When Hf2SnSe6 [P-3m1] (+0.5% biaxial strain in the (0001) plane) is calculated with r2SCAN+D3(BJ), the cell volume per atom is 25.8 Å3/atom.
When hafnium niobium nitride (HfNbN) [Cmmm] is calculated with r2SCAN+SOC, the cell volume per atom is 14.5 Å3/atom.
When IrRhZnGa intermetallic [F-43m] is calculated with PBEsol, the intrinsic resistivity at 300 K is 3.1 μΩ·cm.
When rubidium sodium tantalum oxide (Rb2NaTa3O9) [P-3m1] is calculated with r2SCAN (remark: doubtful), the hole effective mass (harmonic mean over directions) is 1.501 m_e.
We ran r2SCAN on MgZr3 intermetallic [I4/mmm] ((001) biaxial strain, ε = -1.5%) and found that its length of lattice vector a is 4.372 Å, its lattice parameter c is 9.255 Å, its ρ_calc is 5.595 g/cm³, its average nearest-neighbour interatomic distance is 3.091 Å, its shortest Mg–neighbor distance in the first coordination shell is 3.091 Å and its maximum first-shell bond length around magnesium is 3.183 Å.
We ran LDA on Al3As2Ga4N5 [Cm] and found that its density of states N(E) averaged over approximately E_F ± 0.4 eV is 0.074 states/eV per atom.
We ran LDA on C4KN3 [P-1] (remark: doubtful: it includes the strain energy of another functional's geometry) and found that its formation energy is 0.10 eV atom⁻¹.
We ran optB88-vdW on titanium tin selenide (TiSn2Se6) [C2/m] and found that its cell volume per atom is 26.0 Å3/atom.